Computed values

DFT-HSE06 predicts that a neutral Al-on-Sn antisite defect (Al_Sn) (site 3 of 3) in Sn4AlAg3Sr2 in P-4m2, no. 115 (supercell size: 30 atoms) has a DOS near EF (about ±0.4 eV) of 0.243 states/eV per atom.
DFT (LDA) gives BaPtIn5 in P4/mmm a DOS near EF (about ±0.4 eV) of 0.371 states/eV per atom.
DFT (LDA) predicts that MnFePtNi9 in Amm2 has a DOS near EF (about ±0.4 eV) of 1.305 states/eV per atom, a spin polarisation in the vicinity of the Fermi level of -26.30 % and a maximum local spin moment of 3.025 μB.
WC predicts that TaMo in P4mm has a DOS near EF (about ±0.4 eV) of 0.690 states/eV per atom.
DFT-PBEsol predicts that a neutral Pt-on-Hf antisite defect (Pt_Hf) in GaPt9Hf2 in P4/mmm, no. 123 (supercell size: 24 atoms) has a DOS near EF (about ±0.4 eV) of 0.727 states/eV per atom.
r2SCAN+D3(BJ) gives a neutral S vacancy (site 4 of 4) in HfZrNb2S8 in C2/m (24-atom cell) a DOS near EF (about ±0.4 eV) of 0.521 states/eV per atom.
DFT-HSE06 gives Pt5MgP in P4/mmm, no. 123 a DOS near EF (about ±0.4 eV) of 0.301 states/eV per atom.
DFT-r2SCAN predicts that CdAg3 in Pm-3m, no. 221 has a DOS near EF (about ±0.4 eV) of 0.252 states/eV per atom.